Simulation summary

HSE06 hybrid DFT predicts that monoclinic InMg₄SbTe₄ in Cm has a volume of 34 Å³/atom.
r2SCAN meta-GGA gives monoclinic Al₁₅Cu₁₅TeS₂₉ in Pm (no spin) a volume of 19 Å³/atom.
r2SCAN meta-GGA predicts that Zr3Ru2In2 in I4/mmm (no spin) has a formation energy of -0.5 eV/atom.
r²SCAN+rVV10 gives orthorhombic IrSiTe in Pbca a calculated least direct gap of 0.60 eV.
r2SCAN meta-GGA gives rhombohedral Zn₃Ge₅Re₄O₆N₁₀ in R3m a bulk modulus of 241 GPa.
r2SCAN meta-GGA gives the (10-11) facet of hexagonal GaScO₃ in P6₃/mmc a surface energy of 1.5 J/m2.
r²SCAN+U, without spin-orbit coupling, averaged at 300 K, over all directions gives Zn6Ni23FeO30 in Cm (remark: or more) a mean hole mass of 50.00 mₑ.
r2SCAN meta-GGA gives Al4Si2C5 in C2/c a formation energy of -0.2 eV/atom.
r²SCAN+rVV10 predicts that the (110) facet of monoclinic Sr₂TlCl₅ in P2₁/c has a surface energy of 0.4 J/m2.
r2SCAN meta-GGA gives orthorhombic NiFe₃ in Cmmm a bulk modulus of 182 GPa.
r2SCAN meta-GGA predicts that orthorhombic zinc orthotitanate in Imma has a depth of the self-trapped hole's level of 1.16 eV and a hole self-trapping energy of 0.34 eV.
r2SCAN meta-GGA gives rhombohedral NaTl₂BaB₃O₉ in R3 an electronic permittivity by r2SCAN of 3.91.
the study of doping limits (r²SCAN+rVV10, against HSE06's band edges) gives ZnTiN2 in Pm a p-type doping limit above the valence-band top of 1.05 eV, a n-type doping limit below the conduction-band bottom of 1.26 eV and a lower doping limit of 1.05 eV.
G0W0 with the Wannier-Mott model (from r²SCAN) predicts that orthorhombic Tm₂BaSe₄ in Pnma has an energy of the lowest direct exciton by G0W0 and the Bethe-Salpeter equation of 2.67 eV.
r2SCAN meta-GGA gives Rh3CuH in P-3m1 a volume of 11 Å³/atom.
r2SCAN meta-GGA gives monoclinic CdHg₅Nb₃Ta₁₈Ti₃ in Cm a volume of 19 Å³/atom.
derived from a search for surface states (r²SCAN) predicts that trigonal Al₂Be₂MgN₄ in P-3m1 has a share of the crystal's semilocal gap that the face keeps of 94 %.
spin-polarised G₀W₀@r²SCAN (with PBEsol+U's spin-orbit coupling added) gives triclinic Cr₂O₅Te in P-1 (start: r²SCAN) a band gap by G0W0 from r2SCAN with spin-orbit coupling of 2.35 eV, a splitting of the conduction edge between the spins by G0W0 from r2SCAN with spin-orbit coupling of 0.00 eV and a margin from the conduction edge up to the lowest empty d level by G0W0 from r2SCAN with spin-orbit coupling of 0.00 eV.
r2SCAN meta-GGA predicts that orthorhombic Y₄SiN₄ in Cmcm (remark: the magnetic order is undecided) has a largest atomic moment of 0.07 μB, a magnetisation of 0.03 T and a size of the spin polarisation at Fermi level of 5 %.
HSE06 with spin-orbit coupling where it matters, at 300 K predicts that MgZnAl2GeTe3 in P21 (carriers: holes) has a density-of-states mass of the holes in HSE06 of 0.61 mₑ.
r2SCAN meta-GGA gives the (001) facet of orthorhombic SrBaSiO₄ in Pnma a surface energy of 0.8 J/m2.
HSE06 hybrid DFT gives hexagonal Gd₃Ca₂Si₃O₁₃ in P6₃/m a calculated band gap of 1.4 eV.
GGA-PBEsol predicts that tetragonal Ru₄Ta₄HfMg₅Na₂ in P4mm has a volume of 19 Å³/atom.
G0W0 with spin-orbit coupling predicts that rhombohedral Sb₇O₆F₃ in R3m has a calculated band gap of 3.4 eV.